Q: What does PBEsol on r²SCAN geometries give for the model's 48 Mo atoms bonded to 14 Mo in the electrode in a stack of amorphous Al2O3 between Mo(110) electrodes (remark: atoms' shifts narrowly missed their lab check; one small model of the interface; the stack has a lower, rebuilt form)?
A: The average initial-state shift of the molybdenum 3d binding energy with respect to its mean value inside the electrode is -0.02 eV, the minimum Mo 3d initial-state CLS with respect to the average line position in the electrode interior is -0.09 eV and the upper end of the range of initial-state Mo 3d XPS shifts relative to the mean line within the electrode is 0.03 eV.